crystal	symmetry	theory	result	observed
ScMnFe	Imma	DFT-r2SCAN	magnetization M 0.00 μB/atom	-
RbCdBr3	Pnma	DFT-PBE	magnetization M 0.00 μB/atom	-
rhombohedral Cr2Se3	R-3	DFT-r2SCAN	enthalpy of formation -0.83 eV/atom	Cr2Se3 (phase not stated): formation enthalpy -268 kJ/mol (derived from transport rate data, chemical transport rates)
ordered Cs0.5Rb0.5Au	Amm2	DFT-r2SCAN	magnetization M 0.00 μB/atom	-
CsVBr3	Pm-3m	r²SCAN+rVV10	theoretical density 4.70 g cm⁻³; decomposition energy (negative if stable) 80 meV atom⁻¹; E_coh per atom 3.62 eV/atom	-
NaAgF4	C2/m	DFT-r2SCAN	theoretical density 4.24 g cm⁻³; decomposition energy (negative if stable) 18 meV atom⁻¹; E_coh per atom 3.12 eV/atom	NaAgF4 (KBrF4 type, I4/mcm): density 4.23 g/cm³ (powder, X-ray density)
CaGaGe	P6_3/mmc	r²SCAN+rVV10	calculated bandgap energy 0.00 eV	-
Ba3FeN3	P6_3/m	DFT-r2SCAN	theoretical density 5.36 g cm⁻³; decomposition energy (negative if stable) -57 meV atom⁻¹	-
Ca2RhO4	Pbam	a test of r²SCAN's magnetic order (no splitting calculated)	average altermagnetic splitting ⟨ΔE⟩ from HSE06 0.000 eV	-
NaMnCrF6	R-3	DFT-PBE	calculated minimum vertical gap between the valence and conduction bands 1.71 eV	-
CsBaCrF6	P3m1	r²SCAN+U	cell volume per atom 15.7 Å3/atom	-
ZnPtTe2	P42/mmc	r²SCAN+rVV10	enthalpy of formation -0.31 eV/atom	-
BiHf2O3F5	Cm	DFT-HSE06	calculated bandgap energy 5.26 eV	-
MgIrPdGa	F-43m	DFT-r2SCAN	enthalpy of formation -0.60 eV/atom	-
La2CoN	P-3m1	DFT-r2SCAN	cell volume per atom 22.3 Å3/atom	-
NiH3AsO6	P63	r²SCAN+rVV10	magnetization M 0.00 μB/atom	-
Pb2VF6	Fm-3m	DFT-r2SCAN	enthalpy of formation -2.57 eV/atom	-
CsTlTiO3	Cmcm	HSEsol	cell volume per atom 19.6 Å3/atom	-
NaBa2ReO6	R-3	DFT-PBE	enthalpy of formation -2.32 eV/atom	-
MgPdCu	Pnma	DFT-r2SCAN	enthalpy of formation -0.37 eV/atom	-
Cs2Mn4S5	C2/m	DFT-PBE	theoretical density 3.71 g cm⁻³; decomposition energy (negative if stable) 4 meV atom⁻¹; E_coh per atom 3.83 eV/atom	-
K2SnGeF6	R3	DFT-HSE06	calculated bandgap energy 5.37 eV	-
K3(BH4)H2	P3m1	DFT-PBE	enthalpy of formation -0.30 eV/atom	-
CmBO3	R-3c	r²SCAN+rVV10	enthalpy of formation -3.18 eV/atom	-